{"compound": "solid Ga(hfac)3", "system": "molecular crystal, space group P21/c, 4 formula units per primitive cell, hypothetical packing copied from the Cr analogue", "method": "rev-vdW-DF2", "mean Ga-O bond length [angstrom]": 1.977, "min. intermol. F-C dist. [angstrom]": 2.97, "min. intermol. F-H dist. [angstrom]": 2.47, "nearest F–F distance between neighbouring molecules [angstrom]": 2.75, "min. intermol. Ga-F dist. [angstrom]": 4.00}
{"compound": "solid Ga2(tBu)4(C2H6NO)2 (C2H6NO has SMILES CN(C)[O-])", "system": "molecular crystal, space group P-1, 2 formula units per primitive cell", "method": "rev-vdW-DF2", "mean Ga-O bond length [angstrom]": 1.990, "mean Ga-C bond length [angstrom]": 2.044, "mean Ga-N bond length [angstrom]": 2.144, "min. intermol. O-H dist. [angstrom]": 2.52, "nearest H–H distance between neighbouring molecules [angstrom]": 2.24, "min. intermol. C-H dist. [angstrom]": 2.91}
{"compound": "solid Ga2(C8H14BO)2(Me)4 (C8H14BO has SMILES [O-]B1C2CCCC1CCC2)", "system": "molecular crystal, space group Ibam, 2 formula units per primitive cell", "method": "rev-vdW-DF2", "mean Ga-O bond length [angstrom]": 1.995, "mean Ga-C bond length [angstrom]": 1.962, "nearest H–H distance between neighbouring molecules [angstrom]": 2.21, "min. intermol. C-H dist. [angstrom]": 2.90, "nearest C–C distance between neighbouring molecules [angstrom]": 3.88}
{"compound": "amorphous Ga2O3", "method": "r²SCAN", "remark": "a learned potential made the glass", "mean Ga–O bond length [angstrom]": 1.913, "average coordination number of Ga": 4.60, "average coordination number of O": 3.07}
{"compound": "amorphous gallium zinc oxide with Ga:Zn = 1:5", "method": "r²SCAN", "remark": "a learned potential made the glass", "mean Ga–O bond length [angstrom]": 1.863, "mean Zn–O bond length [angstrom]": 1.998, "average coordination number of Ga": 4.08, "average coordination number of Zn": 4.05, "average coordination number of O": 3.75}